DFT results

formula & space group & case & functional & remark & result \\
\hline
a-In-Ga-O (cation ratio In:Ga = 3:1) & - & O atom (bonded to 3 In at 2.13 to 2.24 Å), sample 2, generated by quenching, no defect introduced & r²SCAN with semicore states & such values missed their lab check; a learned potential made the glass & C_Q(¹⁷O) 3.65 MHz \\
a-InGaZnO4 at a low density of 5.53 g/cm³ & - & O atom (bonded to 2 In and 3 Zn; 3.54 Å from the defect) at an O vacancy holding one H (charge -1; as H on metal; the missing O was bonded to 1 In, 1 Ga and 1 Zn; nearest metals Ga at 1.8 Å, Zn at 1.9 Å, In at 2.6 Å, Ga at 2.8 Å and Ga at 3.4 Å) & LAK on r²SCAN geometries & such values missed their lab check; a learned potential made the glass; metals trap two of the electrons, and in HSE06 such forms are almost never as stable as charge +1 & C_Q(¹⁷O) -1.33 MHz \\
surface reaction hfac(ads) + N2H4(ads) → Hhfac(ads) + NH2NH(ads) on Ir(211) & - & Hhfac: hexafluoroacetylacetone (enol), hfac: hexafluoroacetylacetonate & harmonic transition-state theory on r²SCAN+rVV10//rev-vdW-DF2 & the same calculation in rev-vdW-DF2 missed its lab check on barriers & common logarithm of the rate constant of the forward reaction in s⁻¹ per site, at 200 °C and unit coverages 7.1; common logarithm of the rate constant of the forward reaction in s⁻¹ per site, at 300 °C and unit coverages 8.1; common logarithm of the rate constant of the forward reaction in s⁻¹ per site, at 400 °C and unit coverages 8.7; log10 kb (s⁻¹ per site, unit coverages) at 300 °C 7.1 \\
antipolar o-HfO2 (Pbca) with 6.25% Co cation substitution compensated by 3.12% vacancies on the O sublattice & - & 0 GPa, Hf30Co2O62 quasirandom supercell, single configuration & r²SCAN+rVV10 & not checked against measurements & shortest axis of the pseudocubic unit cell 4.980 angstrom; intermediate pseudo-cubic cell parameter 5.066 angstrom; long-axis lattice parameter of the pseudocubic cell 5.208 angstrom \\
Al6Re & Cmcm & Al on Re's site & PBEsol + defect scattering theory & not checked against measurements; only the initial slope, as a whole at.% may add far less; may not be converged with the cell's size & direction-averaged residual resistivity per atomic percent in the dilute limit 154 μΩ cm per at.% \\
pristine AlN (10-10) facet & - & C atom (in C3H7O; bonded to H, O and 2 C) of reacted iPrOH (split into C3H7O (on Al) and H (on N)), at a coverage of 1.08/nm² & PBEsol ΔSCF on r²SCAN+rVV10 geometries & not checked against measurements; other products may be lower & core-level C 1s binding-energy shift (relative to C bonded to H, O and 2 C in gaseous iPrOH) -1.37 eV \\
gaseous As(iPr)Cl2⁺ & - & doublet, cation of: dichloro(isopropyl)arsine & ωB97X-D3(BJ) & - & zero-point vibrational energy (ZPVE) 2.641 eV \\
a-In-Zn-O (cation ratio In:Zn = 1:1) & - & O atom (bonded to 1 In and 2 Zn; 2.88 Å from the defect) at interstitial H (charge +1; as a hydroxyl; nearest metals Zn at 2.5 Å, Zn at 2.5 Å, In at 2.8 Å, In at 2.9 Å and In at 3.1 Å) & LAK on r²SCAN geometries & such values missed their lab check; a learned potential made the glass & C_Q(¹⁷O) 4.07 MHz \\
TiCl4 on unpassivated In0.5Ga0.5As(110) & - & molecular adsorbate, areal density 0.69 nm⁻² & r²SCAN+rVV10 & the alloy is an ordered stand-in & E_def,surf 0.65 eV; adsorbate strain energy (distortion/interaction analysis) 2.72 eV; interaction energy of the deformed adsorbate and surface -4.45 eV; nonlocal dispersion contribution to the adsorption energy -0.45 eV; ZPE change on adsorption 0.01 eV; highest normal-mode wavenumber of the adsorbate in the harmonic approximation 433 1/cm \\
α-quartz SiO2(0001) with 9.7 geminal silanols per nm² & - & etch step (*O)SiF3 + PF5(g) → *OPF4 + SiF4(g) (PF5 breaking the last Si-O back bond; once the site has reacted with 1 HF), 1.44 nm² cell & r²SCAN+rVV10 & this method missed its lab check on barriers; the saddle covers only part of the step & activation barrier relative to the adsorbed reactants 2.91 eV; ETS (relative to separated reactants) 2.57 eV \\
the reaction Al(C2H5)3* → Al(C2H5)2* + C2H5* on Al/Sc-terminated Al3Sc(111) & - & - & harmonic transition-state theory on RPBE//rev-vdW-DF2 & - & base-10 logarithm of the forward reaction rate constant in s⁻¹ at 200 °C 9.4; base-10 logarithm of the forward reaction rate constant in s⁻¹ at 300 °C 9.9; base-10 logarithm of the forward reaction rate constant in s⁻¹ at 400 °C 10.2; log10 kb (s⁻¹ per site, unit coverages) at 300 °C 7.1; log10 of the reaction probability per incident gas molecule at 300 °C -8.2 \\
otherwise bare amorphous HfO2 slab carrying 15.1 adsorbed HF per nm² & - & A = 1.20 nm² per surface cell & rev-vdW-DF2//r²SCAN+rVV10 & a rebuilt layer, which a real surface needn't reach; one patch of a glass that a learned potential made & shift of the vacuum level from the unmodified surface, relative to the potential deep in the slab 0.32 eV \\